Simulation summary

Calculations on sinoite (disilicon dinitride oxide) with r2SCAN+rVV10 yield a bulk elastic modulus of 126 GPa.
With r2SCAN meta-GGA, we obtain for SrRhSiN [#129] a crystal density of 5.73 g/cm³, an energy of cohesion of 5.35 eV/atom and a density of states at the Fermi level of 0.077 per eV per atom.
Calculations on wolframite-type indium orthovanadate [#13] with HSE06 hybrid DFT yield a calculated energy gap of 3.0 eV.
Calculations on Ba₂OTe [#129] with r2SCAN+rVV10 yield a formation energy from the elements of -2.5 eV/atom.
With r2SCAN+DMFT at 600 K with a fixed double counting, we obtain for Mn₄Fe₂Ga₃ [#139] (double counting: fixed, bands: r2scan, kelvin: 600) a proportion of states on the magnetic ions at the poorer edge of the DMFT band gap, defined as 0 if the gap is absent or set by a broad band of 0.00 % and a DMFT lasting moment m averaged over the Fe sites of 1.32 Bohr magnetons.
Calculations on ScTi₂N₃ [#164] (double counting: fixed, bands: r2scan, kelvin: 600) with r2SCAN+DMFT at 600 K with a fixed double counting, paramagnetic yield a gap in the paramagnetic DMFT spectral function of 0.0 eV, a mass renormalisation factor within DMFT of 1.16, a γ_DMFT per f.u. of 5.5 mJ/(mol K²), a maximum single-axis long-lived local moment of the paramagnetic phase from DMFT of 0.07 Bohr magnetons and a largest DMFT instantaneous local moment m_inst along the spin quantisation axis of 1.42 Bohr magnetons.
Calculations on MnNb₃S₆ [#182] with r2SCAN+rVV10 yield a formation energy from the elements of -1.3 eV/atom.
With r2SCAN meta-GGA, we obtain for Cu11Mn13O32 [C2/m] a magnetization M of 0.7 μB per atom.